Simulation summary

Cd1 Pb2 S3 (No. 71)
functional: DFT-PBEsol
volume: 23.7 Å³/atom

Cr3 Ti1 W2 (No. 38)
functional: MACE-MPA-0 (machine-learned potential)
shear modulus (Hill average): 81.57 GPa
Young's modulus (Hill average): 220.4 GPa
Poisson's ratio (Hill average): 0.351
longitudinal speed of sound in a polycrystal: 5.585 km/s
transverse speed of sound in a polycrystal: 2.677 km/s
elastic Debye temperature: 372.8 K

Ga1 Ir1 Mg1 Ti1 (No. 216)
functional: DFT-HSE06
lattice constant a: 6.190 Å
density: 9.357 g/cm³
mean distance to the nearest neighbour: 2.680 Å

O6 Sc1 Ta1 Zr1 (No. 102)
functional: DFT-PBEsol
elastic Debye temperature: 566.4 K

VGa (Cmcm), +1.5% biaxial strain in the (001) plane
functional: DFT-PBEsol
remark: without LO-TO splitting
top optical phonon: 308 cm-1

ZrTe2 (Fd-3m), on the lattice of TiTe2
functional: WC+SOC
density of states within about 0.4 eV of the Fermi level: 0.345 states/eV per atom

CuCd2GaS4 (I-4)
functional: DFT (LDA)
remark: without LO-TO splitting
top optical phonon: 355 cm-1

Al2 Ga3 N5 (No. 160)
functional: DFT-PBEsol
volume: 11.0 Å³/atom

Ga2 La1 Zr2 (No. 139)
functional: PET-OMat-S (machine-learned potential)
elastic constant C44: 41.73 GPa
Poisson's ratio (Hill average): 0.339
longitudinal speed of sound in a polycrystal: 4.038 km/s
transverse speed of sound in a polycrystal: 1.993 km/s
elastic Debye temperature: 231.5 K

Zr2PbGeS6Se2 (Cm), +0.5% biaxial strain in the (100) plane
functional: PET-MAD-S 1.6+D3(BJ) (machine-learned potential)
volume: 24.0 Å³/atom

Co1 Mo3 Rh2 (No. 187), under 8 GPa
functional: PBEsol+DMFT
largest lasting moment of a d shell in the paramagnet: 0.361 μB
largest instantaneous moment of a d shell: 1.772 μB
mass enhancement of the quasiparticles: 1.324

Au2 Cu2 Sb1 Sn1 (No. 107), +2% biaxial strain in (001), no Poisson relaxation
functional: r2SCAN-L
density of states within about 0.2 eV of the Fermi level: 0.305 states/eV per atom